DFT results

alpha-aluminium oxide (R-3c), Mo atom occupying an Al lattice site, charge -1, spin 1, about C3 symmetry, nucleus: Al with 6 O at 1.80 to 2.00 Å, 3.29 Å from the atom with the most spin, mean of 3 alike by r2SCAN on HSE06 geometries (remark: the isotropic part lacks core polarization) => isotropic ²⁷Al hyperfine coupling a 7.12 MHz, axial ²⁷Al hyperfine coupling b (A∥ = a + 2b) 0.63 MHz
w-aluminum nitride, H–Ge complex (Hᵢ–Ge_Al), charge -1, spin 1/2, about Cs symmetry, nucleus: Al with 4 N at 1.87 to 1.90 Å, 6.23 Å from the atom with the most spin, mean of 2 alike by PBEsol on HSE06 geometries (remark: this charge is never the stable one; rough, as it's sensitive to the k-mesh; the isotropic part lacks core polarization) => isotropic ²⁷Al hyperfine coupling a 12.0 MHz, axial ²⁷Al hyperfine coupling b (A∥ = a + 2b) 0.13 MHz